Calculated properties

- luzonite Ga3AlAs4 (P-43m), lead at the gallium position, an ordered alloy: r2SCAN with HSE06 band edges (remark: a charge may not be stable; this method missed its lab check) lowest value of q among the stable charge states -1 e
- TS1 for HF2⁻-induced cleavage of the Si-Si bond of the Si cluster model SiH(SiH3)2-SiH3 in water, 2 further explicit waters, etchant at 1 mol/L, associative path; at this point: Si-F forms: B3LYP-D4/C-PCM d(Si–Si) for the bond to the leaving group 2.407 angstrom, imaginary-mode frequency νi (magnitude) 107 cm-1, forming Si–F bond distance 2.239 angstrom, angle between the forming bond and the leaving-group bond 177 degrees